{"compound": "MoCoGe", "space_group": "F-43m", "system": "(100) surface", "method": "r²SCAN", "surface energy γ [J/m^2]": 2.01}
{"compound": "ZrSn₂", "space_group": "P6₂22, no. 180", "system": "(11-21) surface", "method": "r²SCAN", "vacuum work function [eV]": 4.07}
{"compound": "CaLa₃₁O₃₂Se₈S₁₆", "space_group": "Pmm2, no. 25", "method": "HSE", "computed band gap [eV]": 1.67}
{"compound": "Y₂Bi₂O", "space_group": "C2/m, no. 12", "method": "r2SCAN+rVV10", "computed band gap [eV]": 0.00}
{"compound": "KCuTiS₃", "space_group": "Cmcm, no. 63", "method": "r²SCAN", "shear modulus of elasticity [GPa]": 30, "Young modulus [GPa]": 74}
{"compound": "MgV2O6", "space_group": "Pbcn", "method": "r2SCAN+U", "formation energy [eV atom⁻¹]": -2.54, "lab value": "MgV2O6 (C2/m): formation enthalpy = -2200.5 kJ/mol, or -2.5341 eV/atom (298 K)"}
{"compound": "CsAsS₂", "space_group": "C2/m, no. 12", "method": "HSE", "computed smallest direct gap [eV]": 2.72}
{"compound": "NaHf₄GaPb₂N₂", "space_group": "P6₃/mmc, no. 194", "method": "r²SCAN", "net magnetic moment μ [μB per atom]": 0.00}
{"compound": "BaGdO2F", "space_group": "Imma", "method": "r2SCAN+U ΔSCF, scaled to measurement", "Ce³⁺ 4f→5d_1 excitation energy [eV]": 2.90}
{"compound": "Mo₂NiRu", "space_group": "Pmmn, no. 59", "system": "(010) surface, spin-unpolarized", "method": "r²SCAN", "surface energy γ [J/m^2]": 2.64}
{"compound": "Hf₄MoGe₃", "space_group": "I4/mcm, no. 140", "system": "(100) surface", "method": "r²SCAN", "vacuum work function [eV]": 4.03}
{"compound": "TiGe₃O₈", "space_group": "P2₁/c, no. 14", "method": "r²SCAN", "density [g/cm³]": 5.68, "energy relative to competing phases [meV/atom]": 25, "cohesion energy [eV atom⁻¹]": 5.42}